Computed values

Calculations on NiSbO(PO4)2 (Pnma) with r2SCAN+U yield an electron effective mass of 4.70 m_0.
Calculations on V10Ge6B (P-31m) with r²SCAN yield an average QTAIM charge of V of 0.90 e, an average QTAIM charge of Ge of -1.25 e and an average QTAIM charge of B of -1.50 e.
With r²SCAN, we obtain for NiMnTe (F-43m) a Fermi-level DOS projected onto Ni 3d orbitals (per eV per Ni atom) of 0.040, a Fermi-level DOS projected onto Mn 3d orbitals (per eV per Mn atom) of 0.007, a Fermi-level DOS projected onto Te 5s orbitals (per eV per Te atom) of 0.001 and a Fermi-level DOS projected onto Te 5p orbitals (per eV per Te atom) of 0.051.
Calculations on BiGaV2O8 (P-3m1) with r2SCAN shifted to the HSE06 gap yield an ordinary index n_o at 589 nm (E ⊥ c) of 2.18 and a refractive index along the c axis at 589 nm of 2.23.
With r2SCAN + SOC, we obtain for monoclinic NbO(PO4) (P21/c) a hole-band spin splitting of 0.00 meV, a valence-band spin-splitting coefficient α of 0.00 eV Å, a spin splitting Δ_CB of 0.00 meV and a spin-splitting strength α in the conduction band of 0.00 eV Å.
With r²SCAN, we obtain for YRhSi (Pnma) an average QTAIM charge of Y of 1.68 e, an average QTAIM charge of Rh of -1.28 e and an average QTAIM charge of Si of -0.39 e.
Calculations on CsRb2OsBr8 (P-1) with r2SCAN+rVV10 yield an atomic volume of 34.5 Å^3/atom.
Calculations on YAg8Ga4 (I4/mmm) with r²SCAN yield a heat of formation of -0.14 eV/atom.